Computed values

Formula, Symmetry, Case, Method, Remark, Result
rhombohedral GeAs₂Te₄, R3̄m, "point defect Si_Ge, on 1 of 4 sublattice sites", r²SCAN+rVV10, -, length of lattice vector a 4.075 Å; unit-cell parameter c 40.32 Å; mean dopant-site bond length (CN = 6) 2.873 Å; per-atom volume change ΔV/V_0 -0.502 %
tetragonal CuAl₂Se₄, P4̄2m, "point defect Sb_Se, on 1 of 16 sublattice sites", r²SCAN, -, length of lattice vector a 5.344 Å; unit-cell parameter c 5.811 Å; mean dopant-site bond length (CN = 3) 2.676 Å; per-atom volume change ΔV/V_0 1.305 %
cubic Ag₃Te, Pm3̄m, -, r²SCAN, -, length of lattice vector a 4.317 Å; theoretical density 9.311 g/cm3; mean nearest-neighbor separation 3.053 Å; shortest interatomic distance 3.053 Å
GaAl3As4, P3m1, -, r²SCAN, -, length of lattice vector a 4.002 Å; unit-cell parameter c 13.17 Å
Nb2AsP, C2, "Mo substituting for Nb (site 5 of 5), 1 in 16", r²SCAN, -, length of lattice vector a 10.72 Å; lattice parameter b 11.56 Å; unit-cell parameter c 4.802 Å; mean dopant-site bond length (CN = 6) 2.548 Å; per-atom volume change ΔV/V_0 -0.629 %
monoclinic BaAgAsTe₃, P2₁/m, -, r²SCAN, -, length of lattice vector a 8.841 Å; lattice parameter b 4.442 Å; unit-cell parameter c 10.04 Å; theoretical density 6.150 g/cm3; mean nearest-neighbor separation 2.927 Å; angle β between the conventional lattice vectors a and c 105.8 deg
cubic MnCo, Pm3̄m, -, r²SCAN, -, length of lattice vector a 2.843 Å; theoretical density 8.232 g/cm3; mean nearest-neighbor separation 2.462 Å; mean Mn–neighbor distance (8 nearest neighbors) 2.462 Å
triclinic Ba₂LaRuO₆, P1̄, -, PBEsol, not the ground state, length of lattice vector a 5.962 Å; lattice parameter b 5.969 Å; unit-cell parameter c 6.014 Å
tetragonal Hg₂GeTe₄, I4̄, "point defect In_Hg (site 1 of 2), on 1 of 10 sublattice sites", r²SCAN, -, length of lattice vector a 6.197 Å; unit-cell parameter c 12.30 Å; mean dopant-site bond length (CN = 4) 2.860 Å; per-atom volume change ΔV/V_0 0.476 %
YCuSnS3, Ama2, "Ag substituting for Cu, 1 in 6", r²SCAN, -, length of lattice vector a 10.31 Å; lattice parameter b 12.88 Å; unit-cell parameter c 4.032 Å; mean dopant-site bond length (CN = 4) 2.542 Å; per-atom volume change ΔV/V_0 1.102 %
monoclinic Si₂S₃Se, Cm, "point defect Cl_S (site 2 of 3), on 1 of 24 sublattice sites", HSE06+D3, -, length of lattice vector a 11.67 Å; lattice parameter b 5.627 Å; unit-cell parameter c 5.641 Å; mean dopant-site bond length (CN = 2) 2.353 Å; per-atom volume change ΔV/V_0 0.418 %
Y3AlC, Pm-3m, "Zn substituting for Al, 1 in 8", r²SCAN, -, length of lattice vector a 4.888 Å; mean dopant-site bond length (CN = 12) 3.455 Å; per-atom volume change ΔV/V_0 -0.001 %
BaGeN2, I-42d, -, HSE06, -, length of lattice vector a 5.782 Å; unit-cell parameter c 7.484 Å; theoretical density 6.319 g/cm3; mean nearest-neighbor separation 2.094 Å; mean Ge–neighbor distance (4 nearest neighbors) 1.874 Å
Li2BeSiTe4, I-4, "B substituting for Be, 1 in 4", r²SCAN, -, length of lattice vector a 6.307 Å; unit-cell parameter c 10.97 Å; mean dopant-site bond length (CN = 4) 2.297 Å; per-atom volume change ΔV/V_0 -0.977 %
M'-yttrium orthotantalate, P2/c, "point defect Ir_Y, on 1 of 4 sublattice sites", HSE06, -, length of lattice vector a 4.965 Å; lattice parameter b 5.721 Å; unit-cell parameter c 5.215 Å; mean dopant-site bond length (CN = 8) 2.346 Å; per-atom volume change ΔV/V_0 0.613 %
VRh5, Cmmm, -, r²SCAN, -, length of lattice vector a 3.783 Å; lattice parameter b 11.29 Å; unit-cell parameter c 3.805 Å; theoretical density 11.56 g/cm3; mean nearest-neighbor separation 2.631 Å; shortest interatomic distance 2.619 Å
monoclinic Ca₂MoWO₈, P2/c, -, r²SCAN, -, length of lattice vector a 5.248 Å; lattice parameter b 11.38 Å; unit-cell parameter c 5.247 Å; theoretical density 5.173 g/cm3; mean nearest-neighbor separation 1.898 Å; angle β between the conventional lattice vectors a and c 90.01 deg
orthorhombic RaPdO₂, Cmcm, -, r²SCAN, -, length of lattice vector a 5.949 Å; lattice parameter b 9.456 Å; unit-cell parameter c 5.303 Å
orthorhombic Ge₂Si₇C, Imm2, "point defect Sn_Ge (next to 2 C and 2 Si), doped with 10% tin", r²SCAN, -, length of lattice vector a 3.727 Å; lattice parameter b 3.766 Å; unit-cell parameter c 26.60 Å; mean dopant-site bond length (CN = 4) 2.421 Å; per-atom volume change ΔV/V_0 0.906 %
Sn3Ge5Se2Te6, Cm, -, r²SCAN, -, length of lattice vector a 7.859 Å; lattice parameter b 4.238 Å; unit-cell parameter c 27.79 Å
orthorhombic CuFeCoGe₂, Pmma, -, r²SCAN, -, length of lattice vector a 4.904 Å; lattice parameter b 3.875 Å; unit-cell parameter c 6.600 Å
chalcopyrite ZGP, -, "point defect Co_Zn, on 1 of 8 sublattice sites", r²SCAN, -, length of lattice vector a 5.435 Å; unit-cell parameter c 10.70 Å; mean dopant-site bond length (CN = 4) 2.282 Å; per-atom volume change ΔV/V_0 -0.715 %
orthorhombic CrZrTaC₃, Imm2, -, r²SCAN, -, length of lattice vector a 3.184 Å; lattice parameter b 4.507 Å; unit-cell parameter c 9.401 Å; theoretical density 8.869 g/cm3; mean nearest-neighbor separation 2.200 Å; shortest interatomic distance 2.177 Å
ramsdellite-type titania, -, "point defect Ni_Ti, on 1 of 8 sublattice sites", HSE06, -, length of lattice vector a 9.371 Å; lattice parameter b 2.939 Å; unit-cell parameter c 4.845 Å; mean dopant-site bond length (CN = 6) 1.880 Å; per-atom volume change ΔV/V_0 -2.064 %